{"formula": "monoclinic ZrO2 with a fluorinated (001) face carrying bridging fluorine at an areal density of 7.5 nm⁻²", "case": "surface Zr atom (bonded to 4 O and 2 F, and to Cl of the adsorbate; 0.9 Å below the adsorbate-free surface's top heavy atom) beside reacted SiMe3Cl (split into C3H9Si (on O) and Cl (on Zr)), surface coverage 0.93 nm⁻²", "xc": "PBEsol ΔSCF on r²SCAN+rVV10 geometries", "remark": "its lab check passed, but had no case like this; other products may be lower; less sure for a transition metal in a compound", "zirconium 3d5/2 core-electron binding energy shift (ΔCEBE) from the same level in the substrate [eV]": 0.40}